Calculated properties

| crystal | space group | case | theory | remark | electron work function [eV] | experiment |
|---|---|---|---|---|---|---|
| Ti4AuZnC2 | P-6m2 | (11-20) surface, 7.6 Å film | r2SCAN | - | 3.41 | - |
| V | Im3̄m, cubic | (0001) face, thickness t = 10.6 Å | rev-vdW-DF2 | - | 4.14 | V (Im-3m): work function 4.3 eV (bulk) |
| RhPt2B | Pmmn | (100) surface, 8.3 Å film | HSE06 | doubtful: the cells may differ in a second way, such as a distortion that only some of them made, so their differences needn't come from the stated change | 5.25 | - |
| hexagonal close-packed Ba | - | (101̄0) face, thickness t = 15.0 Å | optB88-vdW | - | 2.51 | Ba (bcc, Im-3m): work function 2.5 eV (photoelectric) |
| VRhNiZn | P4mm, tetragonal | (110) face, thickness t = 5.7 Å | HSE06 | - | 4.70 | - |
| In₂BiTe | Cmcm, orthorhombic | (001) face, thickness t = 6.1 Å | WC | - | 4.44 | - |
| GdFe₂B₂ | I4/mmm, tetragonal | (101) face, thickness t = 6.7 Å | PBEsol | - | 4.62 | - |
| Y₅ScN₆ | C2/m, monoclinic | (010) face, thickness t = 5.1 Å | r²SCAN+rVV10 | - | 2.79 | - |
| IrRh₃ | I4/mmm, tetragonal | (100) face, thickness t = 5.7 Å | r2SCAN | - | 5.07 | - |
| Ca₆ZnAl | I4/mmm, tetragonal | (100) face, thickness t = 5.3 Å | PBEsol | - | 2.94 | - |
| CoPS | Pmn21 | (010) surface, 13.1 Å film | HISS | doubtful | 5.43 | - |
| MoCr8 | I4/mmm | (101) surface, 5.4 Å film | r2SCAN | - | 4.14 | - |
| TaCoCuAl | F4̄3m, cubic | (110) face, thickness t = 10.5 Å | r²SCAN+rVV10 | - | 4.82 | - |
| InAl8 | I4/mmm | (001) surface, 8.0 Å film | HSE06 | - | 4.28 | - |
| Ni₄CuAl₃ | P4/mmm, tetragonal | (110) face, thickness t = 6.1 Å | LDA | - | 4.96 | - |
| SrMg₂PtSi | I4mm, tetragonal | (100) face, thickness t = 11.0 Å | r²SCAN+D3(BJ) | - | 3.68 | - |